We ran RPBE//rev-vdW-DF2 on the elementary step CNH(ads) → NH(ads) + C(ads) on tetragonal MoSi2(112) with Si termination (remark: the barrier may be too low, as DFT didn't follow the whole path) and found that its forward barrier E_a,fwd, referenced to the adsorbed reactant is 1.01 eV.

When P21/c-phase ZrO2 with 3.12% of the cation sites taken by Sc and 1.56% of the anion sites taken by Cl (stress-free, one quasi-random Zr31ScO63Cl cell) is calculated with DFT-PBEsol (remark: not checked against measurements), the tr(ε_∞)/3 is 5.35.

When an O atom (bonded to 1 In and 2 Ga at 1.84 to 2.18 Å) (the lower in coupling of 2 such) in a-In–Ga–Zn–O with cation ratio In:Ga:Zn = 2:3:1 (defect-free, quenched sample 2) is calculated with LAK on r2SCAN geometries (remark: such values missed their lab check; a learned potential made the glass), the electric quadrupole coupling constant C_Q of the O-17 nucleus is 4.79 MHz.

When 2H-WSe2 (space group P63/mmc) with Ta replacing 4.17% of the W atoms (6.7×10²⁰ cm⁻³) (bulk layered crystal, periodic array of neutral dopants, at the undoped r2SCAN+rVV10 lattice, no spin-orbit coupling) is calculated with r2SCAN on r2SCAN+rVV10 geometries (remark: the same calculation in HSE06 missed its lab check), the rigid-band optical mass of the undoped host at the same hole density is 0.858 mₑ and the unscreened ħω_p (undoped host, rigid bands, same hole concentration) is 1.04 eV.